r2SCAN gives an In atom (bonded to 5 O; 3.20 Å from the defect) at interstitial H (charge +1; as a hydroxyl; nearest metals Ga at 2.4 Å, Ga at 2.6 Å, Zn at 2.7 Å, Zn at 2.9 Å and In at 3.2 Å) in low-density a-InGaZnO₄ model with ρ = 4.75 g·cm⁻³ (remark: such values missed their lab check, which had only other elements; a learned potential made the glass) a quadrupole coupling C_Q of ¹¹⁵In of 125 MHz and a field-gradient asymmetry η of 0.70.
r2SCAN predicts that an In atom (bonded to 5 O; to 6 O without the defect; 2.74 Å from the defect) at an O vacancy (charge 0; the missing O was bonded to 1 In, 2 Ga and 1 Zn; nearest metals Ga at 1.7 Å, Ga at 1.7 Å, Zn at 1.8 Å, In at 2.7 Å and Ga at 3.2 Å) in amorphous In-Ga-Zn oxide (In:Ga:Zn = 1:3:6) (remark: such values missed their lab check, which had only other elements; a learned potential made the glass) has a quadrupole coupling C_Q of ¹¹⁵In of 275 MHz and a field-gradient asymmetry η of 0.66.